Computed values

According to r2SCAN, Se_{P} (4-fold site) in Ag2P4Sr3Zn2 (P-3m1) (substitution level 1/16) has a DOS within ~0.4 eV of E_F of 0.120 states/eV per atom.

According to PBEsol+DMFT, the (110) surface of Hf3Mn2Ag (P4/mmm) (4.4 Å film) has a maximum long-time d-shell magnetic moment in the paramagnetic phase of 1.156 μ_B, a maximum short-time (τ = 0) d-shell moment of 2.248 μ_B and a quasiparticle mass enhancement of 1.923.

According to r2SCAN, Zr_{Ti} in C3GaNb2Ti2 (P63/mmc) (8.33% Zr-doped) has a lattice parameter a of 3.132 angstrom, a c-axis lattice parameter of 23.63 angstrom, a ⟨d⟩ from the doped site to its 3 NNs of 2.250 angstrom and a per-atom volume change ΔV/V_0 of 0.908 %.

At the vdW-DF2 level, a sheet of Ni2BiS (Pmma) (1 layer) shows an electron work function of 4.50 eV.

According to HSE06, Si_{Ni} in NiAl3 (nickel trialuminide) (Pnma) (substitution level 1/8) has a DOS within ~0.4 eV of E_F of 0.208 states/eV per atom.

At the r2SCAN level, the (110) surface plane of Fe5NiPd3Pt (P4mm) (film thickness 7.5 Å) shows an average nearest-neighbor distance of 2.545 angstrom, a distance between the top and bottom atomic planes of the slab of 5.820 angstrom and a smallest interatomic separation of 2.386 angstrom.

According to PBEsol, IrLa2O2P2Rh (P-4m2) has a DOS within ~0.4 eV of E_F of 0.435 states/eV per atom.

According to r²SCAN+SOC, Cd_{Mo} (10-fold site) in Al4Mo (Cm) (substitution level 1/6) has a DOS within ~0.4 eV of E_F of 0.282 states/eV per atom.

At the DD-RSH-CAM level, Hg3S8Zn5 (Pm) shows a calculated largest gap near E_F of 2.253 eV and a calculated HOMO-LUMO gap of 2.253 eV.

According to PBEsol, the (110) surface plane of Al3Ru2 (I4/mmm) (film thickness 6.5 Å) has a surface formation energy of 2.23 J m⁻².

At the HSE06 level, Zn_{In} (site 1 of 3) in As8B2Ga3In3 (Pm) (substitution level 1/6) shows a calculated largest gap near E_F of 0.280 eV and a calculated HOMO-LUMO gap of 0.000 eV.

At the r²SCAN+SOC level, neutral V_{Te} (site 2 of 5) in La2Te5 (Cmcm) (La-rich environment, 28 atoms per supercell) (remark: doubtful: it includes the strain energy of another functional's geometry) shows a defect formation energy of 1.24 eV.

According to PET-MAD-S 1.6 (machine-learned potential), the (100) surface plane of InTa4 (C2/m) (film thickness 20.3 Å) has a surface formation energy of 3.46 J m⁻².

At the r²SCAN+rVV10 level, Al_{Sn} (next to 5 Se and 1 Te) in Se3Sn2Te (Pm) (substitution level 1/8) shows a substitution energy of -0.64 eV.

At the MACE-MPA-0 (machine-learned potential) level, Ba2CaAg2S4 (C2/m) shows a formation energy of -1.40 eV/atom.

According to PBEsol, Au3Sb2Sn2 (C2/m) has a DOS within ~0.2 eV of E_F of 0.412 states/eV per atom.

At the HSE12s level, the (110) surface plane of ThS2 (thorium disulfide) (Fm-3m) (film thickness 11.7 Å) shows an electron affinity of 2.75 eV.

According to r2SCAN, Co2Pd2Ni5 (C2/m) has a lattice parameter a of 10.91 angstrom, a lattice parameter b of 3.578 angstrom, a c-axis lattice parameter of 5.657 angstrom, a ρ of 9.892 g/cm^3, an average nearest-neighbor distance of 2.468 angstrom and a β (conventional cell) of 108.5 °.

According to r2SCAN, GeNi6Rh8Sn (Cmmm) (remark: doubtful) has a Θ_D (elastic) of 375.8 K.

At the PBEsol level, Ba2MgO6Pt (Fm-3m) shows a DOS within ~0.4 eV of E_F of 0.622 states/eV per atom.

According to PBEsol, Ga3Mg3PdPt2 (P-62m) has an atomic volume of 16.6 Å^3/atom.

According to HSE06, the (110) surface of Ti5Pt4Pd (P4/mmm) (3.9 Å film) has a calculated band gap of 0.00 eV.

At the PBEsol level, CuScSe2 (P-3m1) shows an elastic stiffness coefficient c44 of 31.01 GPa, a Voigt-Reuss-Hill Poisson ratio ν_VRH of 0.319, a polycrystalline longitudinal elastic wave velocity v_l of 4.741 km s⁻¹, a transverse acoustic velocity v_T in polycrystalline form of 2.442 km s⁻¹ and a Θ_D (elastic) of 307.8 K.

At the MACE-MPA-0 (machine-learned potential) level, Al9NiPt5 (R3) shows a transverse acoustic velocity v_T in polycrystalline form of 2.869 km s⁻¹ and a Θ_D (elastic) of 380.0 K.

At the HSE06 level, Te4Ti (P4/mcc) shows a formation energy of -0.49 eV/atom.

At the HLE17 level, Br6IrNaRb2 (P-3m1) shows a calculated band gap of 2.18 eV.

According to HSE06, CGe5Si4Sn2 (R3) (remark: doubtful: it includes the strain energy of another functional's geometry) has a formation energy of 0.25 eV/atom.

At the vdW-DF3-opt2 level, Ca3V2O8 (calcium orthovanadate) (C2/m) shows a m_e* of 1.88 mₑ.

At the LDA level, neutral Ga_{In} in As2GaIn (P-4m2) (vs. pure elements, 32 atoms/cell) (remark: doubtful: it includes the strain energy of another functional's geometry) shows a defect formation energy of -0.09 eV.

At the r2SCAN level, neutral V_{Cd} (site 2 of 3) in Cd5Se8Sn3 (R-3m) (vs. pure elements, 32 atoms/cell) shows a defect formation energy of 1.04 eV.

According to vdW-DF-cx, F13SSr4Zn3 (P1) (long dopant–dopant distance) has a calculated largest gap near E_F of 2.677 eV and a calculated HOMO-LUMO gap of 2.677 eV.

According to MACE-MPA-0 (machine-learned potential), the (11-20) surface of LaYO2 (R-3m) (13.4 Å film) has a surface formation energy of 0.70 J m⁻².